According to r2SCAN, the non-dissociated screw dislocation in cubic ZnSe (F$\bar{4}$3m) (Burgers vector 1/2⟨110⟩, line along ⟨110⟩, core structure: shuffle set, in the middle of a six-membered ring, dipole array with cores 20 Å apart) (remark: not checked against measurements) has a smallest Zn-Se bond distance in the core region of 2.39 angstrom and a largest Zn–Se bond distance in the core region of 2.68 angstrom.